Formula & Symmetry & Case & experiment & Method & Remark & Result \\
\hline
Cd$_{2}$SeTe & Pmc2$_{1}$, #26 & antimony replacing selenium, 1 in 8 & - & r2SCAN+D3(BJ)-ATM & doubtful: it includes the strain energy of another functional's geometry & substitution energy 2.28 eV \\
perovskite CoNaF$_{3}$ & - & (100)-oriented surface, 11.2 Å film & - & DFT-HSE06 & not the ground state & electron affinity (EA) 2.14 eV \\
Ta$_{2}$Ba$_{2}$O$_{7}$ & Cmcm, #63 & - & - & DFT-HSE06 & - & computed max. energy gap near E$_{F}$ 4.406 eV; computed highest occupied to lowest unoccupied eigenvalue gap 4.406 eV \\
Rh$_{3}$Ru & P6$_{3}$/mmc, #194 & - & - & DFT-HSE06 & - & DOS near E$_{F}$ (about ±0.2 eV) 1.132 states/eV per atom \\
Ag$_{7}$Au$_{2}$ & P-31m, #162 & - & - & r2SCAN+SOC & - & DOS near E$_{F}$ (about ±0.4 eV) 0.245 states/eV per atom \\
SnInSb & P3m1, #156 & (11-20)-oriented surface, 8.6 Å film & - & r2SCAN+SOC & - & workfunction 4.24 eV \\
Bi₂Au₃KRb₂ & R3̄m & neutral interstitial Bi (Biᵢ), periodic cell with 32 atoms & - & DFT-r2SCAN & - & largest host-atom relaxation distance 1.158 angstrom \\
Sn$_{2}$VTa$_{5}$ & P-4m2, #115 & antimony replacing tin, 1 in 8 & - & MS1 & doubtful: it includes the strain energy of another functional's geometry & substitution energy -0.35 eV \\
Sn$_{3}$Al$_{4}$La$_{2}$Si & Amm2, #38 & - & - & HSE12s+SOC & - & DOS near E$_{F}$ (about ±0.4 eV) 0.495 states/eV per atom \\
Ni$_{5}$Ta$_{2}$ & C2/c, #15 & - & - & TM & - & DOS near E$_{F}$ (about ±0.4 eV) 0.851 states/eV per atom \\
Ni5SnSe2 & I4/mmm & sheet, 1 layer & - & DFT (LDA) & - & DOS near E$_{F}$ (about ±0.2 eV) 0.575 states/eV per atom \\
MoYO$_{4}$ & I4$_{1}$/amd, #141 & - & - & DFT-PBEsol & - & DOS near E$_{F}$ (about ±0.4 eV) 0.519 states/eV per atom; near-E$_{F}$ spin polarization 59.93 %; maximum phonon frequency at Γ (simulation cell) 867.7 cm-1; maximum spin magnetic moment on a single atom 0.425 Bohr magnetons \\
MoTa$_{9}$ & C2/m, #12 & - & - & MACE-MPA-0 (machine-learned potential) & - & V/N 18.0 Å^3/atom \\
In2O3 & C2/m & (001) surface, 19.8 Å film & - & DFT-r2SCAN & - & mean nearest-neighbour (NN) spacing 2.115 angstrom; separation of the film's two opposite outermost atomic planes 17.70 angstrom; minimum nearest-neighbour distance 2.064 angstrom \\
CsMgAgS2 & Cmme & neutral S-on-Ag antisite, 30-atom cell, from the pure elements & - & DFT-HSE06 & doubtful: it includes the strain energy of another functional's geometry & formation energy 1.68 eV \\
Ga$_{4}$P$_{3}$As & Pm, #6 & silicon replacing gallium (site 1 of 4), 1 in 16 & GaP0.75As0.25 (alloy, F-43m): band gap 2.12 eV (300 K, indirect, single-crystal epitaxial film, optical measurement) & DFT-HSE06 & - & computed max. energy gap near E$_{F}$ 0.891 eV; computed highest occupied to lowest unoccupied eigenvalue gap 0.000 eV \\
ZnK₂O₂ & Ibam & neutral Li interstitial defect (Liᵢ), periodic cell with 30 atoms & - & DFT-HSE06 & - & computed max. energy gap near E$_{F}$ 3.098 eV; computed highest occupied to lowest unoccupied eigenvalue gap 0.000 eV \\
Bi$_{2}$Ni$_{3}$Se$_{2}$ & C2/m, #12 & - & - & DFT-HSE06 & - & DOS near E$_{F}$ (about ±0.4 eV) 0.232 states/eV per atom \\
Ir$_{3}$Ba$_{2}$O$_{8}$ & C2/m, #12 & neutral iridium self-interstitial, 26-atom cell, from the pure elements & - & DFT-HSE06 & doubtful: it includes the strain energy of another functional's geometry & formation energy 3.77 eV \\
K$_{2}$SCl$_{6}$ & C2/m, #12 & - & - & PET-OMAD-S (machine-learned potential) & - & incompressibility 16 GPa \\
BaSrMn2F12 & R-3m & - & - & DFT-PBEsol & - & E$_{form}$ -3.02 eV atom⁻¹ \\
Ag$_{2}$RbCs$_{3}$P$_{2}$ & Pm, #6 & neutral phosphorus monovacancy (9-fold site), 32-atom cell & - & DFT-HSE06 & - & computed max. energy gap near E$_{F}$ 1.269 eV; computed highest occupied to lowest unoccupied eigenvalue gap 0.000 eV \\
SbH$_{4}$I & P4/nmm, #129 & - & - & HSE06+D3 & - & calculated density 3.942 g cm⁻³; mean nearest-neighbour (NN) spacing 1.873 angstrom; a-axis lattice constant 6.563 angstrom; unit cell dimension c 4.942 angstrom; average distance from I to its 4 nearest neighbors 2.817 angstrom \\
Sn$_{3}$TiS$_{8}$ & P-3m1, #164 & selenium replacing sulfur (site 3 of 4), 1 in 24 & - & rev-vdW-DF2 & - & substitution energy 0.35 eV \\
Mn$_{3}$LiS$_{4}$F$_{2}$ & P-3m1, #164 & - & - & DFT-r2SCAN & - & DOS near E$_{F}$ (about ±0.4 eV) 0.274 states/eV per atom; near-E$_{F}$ spin polarization 81.61 %; maximum spin magnetic moment on a single atom 4.168 Bohr magnetons \\
NiAl (nickel monoaluminide) & I4$_{1}$/amd, #141 & neutral oxygen interstitial, 36-atom cell & - & SOGGA & - & DOS near E$_{F}$ (about ±0.4 eV) 0.277 states/eV per atom \\
Cs2NaFeBr6 & I4/mmm & Rb substituting for Cs, 1 in 6 & - & r2SCAN+rVV10 & not the ground state & substitution energy 0.31 eV \\
Zn$_{2}$IrTi & F-43m, #216 & (110)-oriented surface, 12.9 Å film & - & optB88-vdW & doubtful: the cells may differ in a second way, such as a distortion that only some of them made, so their differences needn't come from the stated change & workfunction 4.56 eV \\
PtFe$_{2}$Ta & I-4m2, #119 & - & - & MACE-MPA-0 (machine-learned potential) & - & Hill shear modulus 75.27 GPa; Young's modulus E in the Hill approximation 201.8 GPa; elastic stiffness coefficient c$_{11}$ 252.9 GPa; elastic stiffness coefficient c$_{12}$ 184.0 GPa; elastic stiffness coefficient c$_{13}$ 183.6 GPa; elastic stiffness coefficient c$_{33}$ 295.0 GPa \\
orthorhombic perovskite scandium aluminate & - & rhodium replacing scandium, 1 in 8 & - & vdW-DF-cx & doubtful: it includes the strain energy of another functional's geometry & substitution energy 8.63 eV \\
CuGdS$_{2}$ & P2$_{1}$/c, #14 & (100)-oriented surface, 12.5 Å film & - & DFT-r2SCAN & - & maximum spin magnetic moment on a single atom 6.998 Bohr magnetons \\
Fe2Pd3Ni & - & (100) film, about 12 Å thick ({112} on the underlying tetragonal axes), with Co for the outermost Fe & - & DFT-HSE06 & - & magnetic moment per atom 1.32 μ_B/atom \\